ZnO (P42/mnm) by LDA -> bulk modulus K 153 GPa [experiment: ZnO (wurtzite, P63mc): bulk modulus = 139.4 GPa]